Computed values

Within DFT (r2SCAN), a dangling bond on a Si atom back-bonded to three O atoms near the interface between nitrided SiO<sub>2</sub> and Si(110) (distance from interface 1 into the amorphous SiO<sub>2</sub>: 6.1 Å) (remark: one site in one model; the same calculation in HSE06 missed its lab check) is found to have a thermodynamic charge-state transition energy (+1/0) from the top of the silicon valence band of 0.08 eV.
Within HISS, a Si dangling bond (backed by three Si, a model of the Pb1 centre) with added SH near the interface of Si<sub>4</sub>O<sub>5</sub>N<sub>2</sub> on Si(001) (Si side of interface 2, d = 1.1 Å) (remark: one site in one model; one charge is only metastable; a lower structure may be missing; the passivant also bonds to other atoms; the same calculation in HSE06 missed its lab check) is found to have a thermodynamic charge-state transition energy (+2/+1) from the top of the silicon valence band of -0.23 eV.
H interstitial close to the Si(001)/Si<sub>3</sub>N<sub>4</sub> interface (Δz = 7.2 Å into Si from interface 1, 2 Si bonded in the +1 state, 1 Si in the -1 state) was studied in TASK (remark: one site in one model; a metastable level in HSE06; the same calculation in HSE06 missed its lab check), where its thermodynamic charge-state transition energy (+1/0) from the top of the silicon valence band equals 0.71 eV and its thermodynamic charge-state transition energy (0/-1) from the top of the silicon valence band equals 0.52 eV.
an O vacancy near the interface of a HfO<sub>2</sub> and SiO<sub>2</sub> bilayer on Si(110), HfO<sub>2</sub> outermost (in the a-HfO<sub>2</sub> film, 1.5 Å past its first interface with SiO<sub>2</sub> (interface 2 of the stack), site's bonded neighbours: 3 Hf) was studied in TASK (remark: one site in one model; the same calculation in HSE06 missed its lab check), where its thermodynamic charge-state transition energy (+1/0) from the top of the silicon valence band equals 0.69 eV.